When the initial uptake of MoO2Cl2 after the inhibitor butanethiol (100 Pa; a layer with a one-molecule gap in each cell wherever it stays) on Si(100)-(2×1), with one OH and one H on each dimer, and every OH on the same side of the row versus amorphous HfO2 with 6.7 OH per nm² (10 Pa precursor partial pressure) is calculated with transition-state theory on HSE06-D3(BJ)//r2SCAN+rVV10 (no better than guessing on published processes) (remark: r2SCAN+rVV10 missed its lab check on sticking probabilities; first steps on ideal surfaces, not a film's selectivity; one patch of a glass that a learned potential made; this approach missed its lab check on selectivity), the log10 of the uptake rate on hydroxylated Si over that on HfO2 (250 °C) is -2.2 and the log10 of the uptake rate on hydroxylated Si over that on HfO2 (400 °C) is -2.7.